Simulation summary

compound; space group; theory; result
Zr6MoIn; R-3; r2SCAN; "interband ε2 (0.5 eV) 106; interband ε2 (0.75 eV) 74; interband ε2 (1 eV) 44; interband ε2 (1.25 eV) 33; interband ε2 (1.5 eV) 32; interband ε2 (2 eV) 24"
tetragonal GaIrRhTa; I-4m2, #119; r2SCAN; "interband ε2 (3 eV) 27; interband ε2 (5 eV) 16"
cubic ReTmSr2O6; Fm-3m, #225; r2SCAN; "interband ε2 (0.5 eV) 1.1; interband ε2 (0.75 eV) 0.26; interband ε2 (1 eV) 0.08; interband ε2 (1.25 eV) 0.01; interband ε2 (1.5 eV) 0.00; interband ε2 (2 eV) 0.00"
NiPdAs; P4/nmm; r2SCAN; "interband ε2 (0.5 eV) 80; interband ε2 (0.75 eV) 29; interband ε2 (1 eV) 19; interband ε2 (1.25 eV) 16; interband ε2 (1.5 eV) 13; interband ε2 (2 eV) 14"
BaSrRhCu; R3m; r²SCAN+rVV10; "interband ε2 (3 eV) 7.3; interband ε2 (5 eV) 2.6"
tetragonal ZnPt3Ta2; P4/mmm, #123; r2SCAN; "interband ε2 (3 eV) 14; interband ε2 (5 eV) 11"
hexagonal Sn2Zn3PtPd; P6_3/mmc, #194; r2SCAN; "interband ε2 (3 eV) 9.4; interband ε2 (5 eV) 7.8"
Sr3Cu3Zn8; Immm; r2SCAN; "interband ε2 (0.5 eV) 78; interband ε2 (0.75 eV) 33; interband ε2 (1 eV) 22; interband ε2 (1.25 eV) 22; interband ε2 (1.5 eV) 17; interband ε2 (2 eV) 16"